TlI [P63/mmc] by r2SCAN+rVV10 → calculated band gap E<sub>g</sub> 3.09 eV; vs measured: TlI (Cmcm): band gap = 2.8 eV
cubic Rb<sub>3</sub>RhF<sub>6</sub> [Fm-3m] by r2SCAN+rVV10 → calculated band gap E<sub>g</sub> 2.89 eV
wadeite-type potassium tetrasilicate by HSE06 → calculated band gap E<sub>g</sub> 6.64 eV
SrPd3Sb [P4mm] by r²SCAN → calculated band gap E<sub>g</sub> 0.00 eV
rhombohedral cesium dibromoiodate(I) [R-3m] by G0W0 with spin-orbit coupling → calculated band gap E<sub>g</sub> 3.92 eV
tetragonal Bi<sub>2</sub>Te [P4/nmm] by HSE06 → calculated band gap E<sub>g</sub> 0.00 eV
monoclinic YScSe<sub>2</sub>I<sub>2</sub> [P2<sub>1</sub>/m] by HSE06 → calculated band gap E<sub>g</sub> 2.48 eV
monoclinic NaCa<sub>4</sub>Nb<sub>3</sub>S<sub>12</sub> [P2<sub>1</sub>/c] by HSE06 → calculated band gap E<sub>g</sub> 3.10 eV
Th2CoIrSi2 [Cm] by r²SCAN → calculated band gap E<sub>g</sub> 0.00 eV
monoclinic Tl<sub>4</sub>SeCl<sub>2</sub> [Cc] by HSE06 → calculated band gap E<sub>g</sub> 1.65 eV
monoclinic B<sub>2</sub>SO<sub>6</sub> [C2] by r2SCAN+rVV10 → calculated band gap E<sub>g</sub> 6.87 eV
tetragonal LiSrN [P4/nmm] by HSE06 → calculated band gap E<sub>g</sub> 1.76 eV
Ga3AlS4 [P21/m] by HSE06 → calculated band gap E<sub>g</sub> 2.44 eV
orthorhombic gallium oxide bromide [Pmmn] by HSE06 → calculated band gap E<sub>g</sub> 3.88 eV
monoclinic TlNbO<sub>4</sub> [P2/c] by HSE06 → calculated band gap E<sub>g</sub> 3.62 eV
orthorhombic aurous bromide [Cmme] by HSE06 with spin-orbit coupling → calculated band gap E<sub>g</sub> 2.23 eV
tetragonal potassium iodate [I-42m] by DD-r2SCANH with spin-orbit coupling → calculated band gap E<sub>g</sub> 5.33 eV; vs measured: KIO3 (P1): optical gap = 4.02 eV (single crystal, 298 K, optical absorption edge)
trigonal CsSb<sub>3</sub>Te<sub>2</sub> [P-3m1] by r2SCAN+rVV10 → calculated band gap E<sub>g</sub> 0.44 eV
triclinic TlGaSn<sub>2</sub>Se<sub>6</sub> [P1] by r2SCAN+rVV10 → calculated band gap E<sub>g</sub> 1.94 eV; vs measured: TlGaSn2Se6 (trigonal, R3): band gap = 1.86 eV
orthorhombic hafnium tritelluride [Pmmn] by rev-vdW-DF2 → calculated band gap E<sub>g</sub> 0.00 eV
tetragonal TiPtCu [I4mm] by r²SCAN → calculated band gap E<sub>g</sub> 0.00 eV
orthorhombic Sr<sub>2</sub>ZnSi<sub>3</sub> [Imm2] by r²SCAN → calculated band gap E<sub>g</sub> 0.00 eV
triclinic POBr<sub>9</sub> [P-1] by HSE06 → calculated band gap E<sub>g</sub> 2.63 eV
trigonal BaSi<sub>4</sub>H<sub>2</sub> [P-3m1] by HSE06+D3 → calculated band gap E<sub>g</sub> 0.63 eV